Computed values

PBE run on Pb2ZrTiO6 [P4/mmm], at 5 GPa finished: calculated band gap = 2.28 eV
PBEsol run on Cd1 Mn1 Se1 Te1 [Cm, #8], -0.5% isotropic strain within the (001) plane finished: largest spin moment on one atom = 4.308 μB, energy relative to the unstrained cell = 0.329 meV/atom, mean in-plane stress, positive in tension = -0.341 GPa
PBEsol run on Sc2InN3 [C2/m], +1.8% shear strain between [010] and [001] finished: energy relative to the unstrained cell = 1.474 meV/atom, shear stress = 2.243 GPa
PBEsol run on Au1 Nd1 Sn1 [P6₃mc, #186] finished: lattice constant a = 4.702 Å, lattice constant c = 7.572 Å, density = 10.53 g/cm³, mean distance to the nearest neighbour = 2.888 Å
r2SCAN run on Cd3 Se2 Te1 [Cmc2₁, #36], -3.6% axial strain along [100] at fixed cross-section finished: lowest optical phonon at the zone centre (negative if imaginary) = 27.53 cm⁻¹
rigid-ion Morse (force field) run on ordered Ge₀.₅Si₀.₅O₂ [C2, #5], (001) biaxial strain, ε_∥ = +4.5%, ε_⊥ = 0 finished: mean in-plane stress, positive in tension = 6.216 GPa
PBEsol run on Ag2 Ca1 O2 [I4₁/amd, #141] finished: mean electron effective mass = 0.98 electron masses
LDA run on F4 Ga1 K1 [I4̄m2, #119] finished: mean electron effective mass = 0.62 electron masses
revPBE run on ordered MgSe₀.₂₅Te₀.₇₅ [P3m1, #156], -1% isotropic strain within the (0001) plane finished: calculated band gap = 2.07 eV
LDA run on C2 Mo1 Si1 [P4̄m2, #115] finished: lowest optical phonon at the zone centre (negative if imaginary) = 195.6 cm⁻¹
PBEsol run on Mg1 Pd1 [P4/mmm, #123] finished: lowest optical phonon at the zone centre (negative if imaginary) = 239.3 cm⁻¹
optB88-vdW run on Ge2 Mo1 Ti1 [P6̄m2, #187], +1.6% isotropic strain within the (0001) plane finished: density of states within about 0.2 eV of the Fermi level = 0.734 states/eV per atom, mean Fermi velocity = 3.259 10⁵ m/s, energy relative to the unstrained cell = 2.823 meV/atom, mean in-plane stress, positive in tension = 1.437 GPa
r²SCAN+D3(BJ) run on Ge1 S1 Se3 Sn1 [P3m1, #156], -0.8% isotropic strain within the (0001) plane finished: lattice constant a = 3.639 Å, lattice constant c = 12.31 Å, density = 5.415 g/cm³, mean distance to the nearest neighbour = 2.583 Å, shortest distance from Se to its first shell of neighbours = 2.567 Å, longest distance from Se to its first shell of neighbours = 2.659 Å
r²SCAN+rVV10 run on TiVC2 [R-3m], -3% biaxial strain in the (11-20) plane finished: density of states within about 0.2 eV of the Fermi level = 0.379 states/eV per atom, mean Fermi velocity = 4.417 10⁵ m/s
r2SCAN run on HfO2 [C2/m], +1.6% biaxial strain in the (100) plane, other dimensions held finished: energy relative to the unstrained cell = 9.274 meV/atom, mean in-plane stress, positive in tension = 6.576 GPa
LDA (VWN) run on Al1 P2 Sc1 [R3̄m, #166], using the ScAlAs₂ cell parameters finished: density of states within about 0.2 eV of the Fermi level = 0.158 states/eV per atom, mean Fermi velocity = 4.073 10⁵ m/s